DFT results

- the reaction SiI4* → SiI3* + I* on Si-terminated NbSi2(10-12): r2SCAN+rVV10//rev-vdW-DF2 (remark: not checked against measurements) reaction energy (each species adsorbed separately) -1.73 eV
- the aqueous reaction HF + Zr(OH)3(OZrF(OH)2) → ZrF2(OH)2 + Zr(OH)4, undissociated molecules at 1 mol/L in pure water, no explicit solvent: ωB97M-V/C-PCM//B3LYP-D4 (remark: checked against only a few measurements) Gibbs energy of reaction at 25 °C -47.3 kJ/mol
- Al adatom on free-standing O-doped 1H-MoS2 monolayer (one upper-face S replaced by O), where it lands from above: r2SCAN+rVV10 (remark: this method missed its lab check) height above the sheet's mid-plane 2.83 Å
- 1L MoS2 covered by amorphous HfO2, Hf atom (bonded to 5 O at 1.93 to 2.13 Å; 2.6 Å from the defect's centre; 2.2 Å into the amorphous HfO2 from the interface) at an O vacancy (charge +2; 2.1 Å into the amorphous HfO2 from the interface) in a stack: PBEsol ΔSCF on HSE06+D3(BJ) geometries (remark: atoms' shifts narrowly missed their lab check; one small model of the interface; the frozen core made Hf's shifts 21% too large in test molecules) core-level Hf 4f binding-energy shift (relative to the mean line inside the amorphous HfO2 without the defect) 0.23 eV, initial-state part of the Hf 4f shift (relative to the mean line inside the amorphous HfO2 without the defect) 0.17 eV, final-state (screening) part of the Hf 4f shift (relative to the mean line inside the amorphous HfO2 without the defect) 0.06 eV
- HfCp(NMe2)3 adsorbed on bare TiN(100), coverage 0.86 per nm², intact: vdW-DF2 shortest bond from adsorbate Hf to surface N 2.29 Å
- Cl⁻ formation from gaseous NbF2Cl3 by electron-induced ion-pair dissociation, leaving NbF2Cl2⁺: B2GP-PLYP-D3(BJ)//ωB97X-D3(BJ) (remark: not checked against measurements) thermochemical threshold energy at 0 K 7.75 eV
- amorphous gallium-zinc oxide (1:2 Ga:Zn), Ga atom (neighbours O at 1.81, 1.85, 1.86 and 1.87 Å; nearest metal Zn at 2.75 Å; 4.11 Å from the defect) at an O vacancy (charge +1; the missing O was bonded to 1 Ga and 3 Zn; nearest metals Ga at 1.6 Å, Zn at 2.0 Å, Zn at 2.2 Å, Zn at 2.3 Å and Zn at 3.2 Å): LAK on r2SCAN geometries (remark: not checked against measurements; a learned potential made the glass; the isotropic part lacks core polarization; this form is never the stable one in HSE06) isotropic ⁶⁹Ga hyperfine coupling 44.7 MHz, principal ⁶⁹Ga hyperfine value (smallest in size) 42.4 MHz, principal ⁶⁹Ga hyperfine value (middle in size) 42.5 MHz, principal ⁶⁹Ga hyperfine value (largest in size) 49.1 MHz
- gaseous Mo(CO)4(NH3)⁺, doublet, cation of: amminetetracarbonylmolybdenum: ωB97X-D3(BJ) highest Hirshfeld spin population on one carbonyl ligand 0.12, Hirshfeld spin population on the ammine ligand 0.02
- wurtzite ZnO with Cd on 25% of the cation sites, stress-free, one quasi-random Zn36Cd12O48 cell: PBEsol (remark: the same calculation in r2SCAN+rVV10 missed its lab check; the gap is narrow, which makes responses unsure) optical permittivity perpendicular to c 6.84, optical permittivity along c 6.57
- SrCu2Ge2 (I4/mmm), r2SCAN structure: r2SCAN+SOC mean Fermi velocity 8.99 ×10⁵ m/s
- cyclo[C(CH3)CH2CH2CH2CH]* on Ir(211): rev-vdW-DF2 zero-point energy change on adsorption -0.03 eV, net Bader charge on the adsorbate -0.06 e, work function change on adsorption (one adsorbate per 1.09 nm²) -0.83 eV, highest harmonic wavenumber of the adsorbate 3003 cm-1
- AlN(0001), with three F for every four top Al atoms, etch step *AlF2 + HF(g) → *AlF2-F + H (on 1 N) (HF splitting its H-F bond), 1.00 nm² cell: r2SCAN+rVV10 (remark: not checked against measurements; the polar slab has an unscreened field) activation barrier (from the adsorbed state) 1.29 eV, transition-state energy (relative to the separated reactants) -0.47 eV
- amorphous oxide with a metal composition of In:Ga:Zn = 1:1:4, O vacancy (charge +1; the missing O was bonded to 3 Zn; nearest metals Zn at 1.9 Å, Zn at 1.9 Å, Zn at 2.5 Å, Zn at 3.0 Å and Zn at 3.0 Å): HSE06 (remark: not checked against measurements; a learned potential made the glass; it may ionize in a larger cell) energy relative to the mean of the two neighbouring charge states (positive if this form is never stable) 0.28 eV
- WF6/Ge(100) adsorption system, bare p(2×2) substrate with buckled dimers, coverage 0.78 per nm², intact: RPA+rSE@PBEsol//r2SCAN+rVV10 (remark: not checked against measurements; partly dissociated, with a bond stretched by over 18%) adsorption energy (negative if bound) -0.52 eV
- reaction Ru(Me-amd)2* + O* → Ru(CH3NC(CH3)NCH2)(Me-amd)* + OH* on Ru(0001), Me-amd: N,N'-dimethylacetamidinate: r2SCAN+rVV10//rev-vdW-DF2 (remark: this method puts whole depositions too far uphill) reaction energy (each species adsorbed separately) 0.34 eV
- monoclinic HfO2 (P21/c), Sn on Hf's site next to a vacancy of O, on the O site with 3 Hf neighbours at a mean 2.08 Å, net spin 0 μB at charge +2 and 1 μB at charge +1, in a metastable form at charge +2: DD-r2SCAN (remark: one charge is never the lowest (negative U); such values missed their lab check) vertical emission energy if radiative (electron capture at charge +2) 1.44 eV, vertical photoionization energy (electron release from charge +1) 4.50 eV
- Si dangling bond (backed by one Ge, one O and one Si) near the interface of HfO2/SiO2 on Si0.5Ge0.5(001) strained to Si, 0.6 Å into the Si0.5Ge0.5 from interface 1, the upper (001) face of Si0.5Ge0.5 against SiO2: HSE06 (remark: one site in one model; one charge is only metastable; this method failed its lab check on Si and SiC) transition level above valence band of Si0.5Ge0.5 (+1/0) -0.01 eV, transition level above valence band of Si0.5Ge0.5 (0/-1) 0.83 eV
- interstitial O in a-InGaZnO4 cooled at a rate of 270 K ps⁻¹, at a site where it rests at charge 0 as a peroxide ion, with O bonded to In at 2.16 Å, In at 2.19 Å, Zn at 2.37 Å, and O bonded to Zn at 1.96 Å, Zn at 2.06 Å, Fermi level at the conduction band minimum, against ½O2: HISS (remark: a learned potential made the glass; not checked against measurements, and a related check on crystals missed; one site in one model) formation energy (charge 0) 0.72 eV, formation energy (charge -2) -1.70 eV
- the gas-phase reaction SiF → Si + F: a collision-limit estimate on r2SCAN-D4//PBE0-D3(BJ) (remark: not checked against measurements) log10 of an upper bound on the high-pressure rate constant in s⁻¹ (200 °C) -49.2, log10 of an upper bound on the high-pressure rate constant in s⁻¹ (300 °C) -37.9, log10 of an upper bound on the high-pressure rate constant in s⁻¹ (400 °C) -30.0
- HfO2/N-incorporated SiO2 on (001) silicon, O atom (bonded to 4 Hf at 2.06 to 2.47 Å; 3.6 Å into the amorphous HfO2 from the SiO2/HfO2 interface nearest the channel's upper face) in a stack: HSE06 (remark: one small model of the interface) intrinsic-atomic-orbital (IAO) charge of O (ground state) -0.79 e
- Si (Fd-3m), bismuth replacing silicon at the intrinsic stacking fault on the (111) plane, charge 0, with its carrier, as in a heavily doped crystal: r2SCAN (VASP) Bader charge of Bi (on the site nearest the fault plane) -0.2 e, shortest Bi-Si distance (on the site nearest the fault plane) 2.635 Å, displacement of Bi off its site (on the site nearest the fault plane) 0.01 Å, Bader charge of Bi (far from the fault) -0.2 e, shortest Bi-Si distance (far from the fault) 2.628 Å, displacement of Bi off its site (far from the fault) 0.00 Å
- Br + Zr system (two neutral atoms in free space), lowest electronic state found, relative to the separate atoms: scalar-relativistic CCSD(T) (remark: not checked against measurements) interaction energy (0.9 Å apart) 274.6 eV, interaction energy (1 Å apart) 181.8 eV, interaction energy (1.1 Å apart) 121.6 eV, interaction energy (1.2 Å apart) 81.65 eV, interaction energy (1.3 Å apart) 54.55 eV, interaction energy (1.4 Å apart) 35.53 eV
- the gas-phase dissociation SiF(SH) → Si(SH) + F: ωB97M-V//ωB97X-D3(BJ) (remark: not checked against measurements) bond dissociation energy at 0 K 6.20 eV
- hexagonal MoTe2 (2H, P63/mmc) with 12.5% Nb occupancy of the Mo site (1.6×10²¹ Nb atoms/cm³), bulk layered crystal, periodic array of neutral dopants, at the undoped r2SCAN+rVV10 lattice, no spin-orbit coupling: TASK on r2SCAN+rVV10 geometries (remark: the same calculation in HSE06 missed its lab check; the sampled k-points may miss some valleys) rise of the absorption edge (undoped host with as many holes in jellium) 0.212 eV, optical effective mass (undoped host with as many holes in jellium) 1.29 m_e, unscreened plasma energy (undoped host with as many holes in jellium) 1.32 eV
- gas-phase dissociation Nb(NtBu)F2 → Nb(NtBu)F + F: ωB97M-V//ωB97X-D3(BJ) (remark: not checked against measurements) bond dissociation energy at 0 K 6.45 eV
- single Ga-for-Rh substitution 0.8 Å deep in Si-terminated RhSi(011) (MnP prototype), axes b < a < c: rev-vdW-DF2 (remark: this method missed its lab check on pure metals; reference state: a whole plane shifted sideways, so it may depend on the slab's size) segregation energy (from the like site 3.3 Å deep, negative if this site is favored) -0.58 eV
- Mo (Im-3m), in tension along [100], other stresses relaxed: r²SCAN transverse strain (along [010], at 15% tensile strain) -4.2 %
- the second intermediate in the aqueous cleavage of the W-O bond of WO2(OH)-OWO2OH (a cluster model of WO3) by HF with H3O⁺, 3 further explicit waters, etchant at 1 mol/L, its parts already together, a path on which the metal first binds the new group; at this point: with the bond whole and a new group other than water on the metal: B3LYP-D4/C-PCM W-O distance (bond to the leaving group) 2.025 Å, W-F distance (new bond) 1.905 Å, angle between the new bond and the bond to the leaving group 154 degrees
- added molybdenum atom in amorphous silicon oxycarbide with 9% C and no H, charge 0, mean over cells' lowest sites: HSE06 on r2SCAN geometries (remark: not checked against measurements; the glass is a bond-switching model) solution energy (against a free Mo atom) -1.87 eV
- amorphous SiCN:H dielectric whose H atomic fraction is 39% (represented by Si36N22C28H54), reaction Si-CH3 + HF → Si-F + CH4 of one molecule with one Si-CH3 bond, at one 1.86 Å bond picked for a low transition state, with the attacked Si bonded to 2 N and 2 C, and the leaving C to 3 H and 1 Si at angles of 110°, 111° and 112° to the bond, at the transition state: r2SCAN+rVV10 (remark: the glass is a bond-switching model) Bader charge of the attacked Si 2.98 e, Bader charge of the leaving C -0.68 e, Bader charge of the molecule's F -0.80 e, Bader charge of the transferred H 0.38 e
- amorphous indium-gallium oxide (1:1 In:Ga), O atom (bonded to 1 In and 2 Ga; 3.76 Å from the defect) at an O vacancy holding one H (charge +1; as H on metal; the missing O was bonded to 1 In and 3 Ga; nearest metals Ga at 1.8 Å, In at 2.0 Å, Ga at 2.5 Å, Ga at 2.7 Å and Ga at 3.0 Å): LAK on r2SCAN geometries (remark: such values missed their lab check; a learned potential made the glass) quadrupole coupling C_Q of ¹⁷O 4.87 MHz
- the reaction CH2CH* → C2H2* + H* on Al/Sc-terminated Al3Sc(111): optB88-vdW//rev-vdW-DF2 (remark: not checked against measurements) reaction energy (each species adsorbed separately) -0.32 eV